PBEsol ΔSCF on r2SCAN+rVV10 geometries gives a Hf atom (in H6HfN3; bonded to 3 N, and to 2 N of the surface) of the adsorbed product of the step N-Hf(NH2)2(NEtMe)* + NH3 → N-Hf(NH2)3* + HNEtMe (earlier: Hf(NEtMe)4 binds at N-H and loses NEtMe as HNEtMe, then NH3 replaces the grafted group's NEtMe with NH2, releasing HNEtMe (twice)) on β-Si3N4(0001) surface with 6.0 NH2 and 6.0 NH groups per nm² (surface coverage 0.67 nm⁻²) (remark: not checked against measurements; the product may have lower forms; less sure for a transition metal in a compound) a Hf 4f7/2 binding energy shift relative to Hf bonded to 4 N in gas-phase Hf(NEtMe)4 of -0.70 eV.
r2SCAN ΔSCF on r2SCAN+rVV10 geometries gives a surface Hf atom (bonded to 5 O, and to O of the adsorbate; 1.5 Å below the adsorbate-free surface's top heavy atom) beside intact adsorbed MeCHO on hydroxyl-covered monoclinic HfO2(-111) with OH densities of 2.3 nm⁻² (terminal) and 2.3 nm⁻² (bridging) (surface coverage 0.76 nm⁻²) (remark: its lab check passed, but had no case like this; a bond of the surface opens; less sure for a transition metal in a compound) a hafnium 4f7/2 core-electron binding energy shift (ΔCEBE) from the same level in the substrate of -0.11 eV, a Hf 4f7/2 XPS shift due to initial-state effects, measured from the substrate's own peak of -0.33 eV and a screening component of the substrate-referenced hafnium 4f7/2 binding-energy shift of 0.22 eV.
HSE06 ΔSCF on r2SCAN+rVV10 geometries gives a Hf atom (in H2HfO2; bonded to 2 O, and to 3 O of the surface) of the adsorbed product of the step O-H* + O-Hf(OH)3* → (O)2Hf(OH)2* + H2O (earlier: HfCl4 binds at O-H and loses Cl as HCl, then H2O replaces the grafted group's Cl with OH, releasing HCl (three times)) on amorphous SiO2 with 4.1 OH per nm² (coverage 0.69 per nm²) (remark: not checked against measurements; one small patch, and a learned potential made the glass; the surface is metastable, as it has a lower form; the product may have lower forms; less sure for a transition metal in a compound) a Hf 4f7/2 binding energy shift relative to Hf bonded to 4 Cl in gas-phase HfCl4 of -1.16 eV.
r2SCAN ΔSCF on r2SCAN+rVV10 geometries gives a Hf atom (bonded to 4 N, and to Mo of the surface) of intact adsorbed Hf(NMe2)4 on pristine molybdenum (110) substrate (surface coverage 0.89 nm⁻²) (remark: not checked against measurements; less sure for a transition metal in a compound) a core-level Hf 4f7/2 binding-energy shift (relative to Hf bonded to 4 N in gaseous Hf(NMe2)4, after adding the adsorbate-free surface's work function) of -0.45 eV, an initial-state part of the Hf 4f7/2 shift (relative to Hf bonded to 4 N in gaseous Hf(NMe2)4, after adding the adsorbate-free surface's work function) of 2.05 eV and a final-state (screening) part of the Hf 4f7/2 shift (relative to Hf bonded to 4 N in gaseous Hf(NMe2)4, after adding the adsorbate-free surface's work function) of -2.50 eV.